DFT results

amorphous HfO2 film surface with an areal OH density of 6.7/nm², reaction [C2H3O2]* + Hf(NO3)4 → NO3* + [C2H3O2]Hf(NO3)3* at a full inhibitor layer of acetic acid (bound by AcOH + OH* → C2H3O2* + H2O; 6.7 per nm²), less one molecule per cell,, 1.19 nm² periodic slab, gas held at 10 Pa; transition-state theory on HSE06-D3(BJ)//r²SCAN+rVV10 (remark: not checked against measurements; from a constrained structure, not a true saddle; one patch of a glass that a learned potential made; the product can fall back, so it assumes a further step that takes 1 s; with estimated vibrations); log10 of the net rate per site in s⁻¹ at 150 °C, ignoring competing reactions -12.7; log10 of the net rate per site in s⁻¹ at 250 °C, ignoring competing reactions -12.8; log10 of the net rate per site in s⁻¹ at 350 °C, ignoring competing reactions -13.3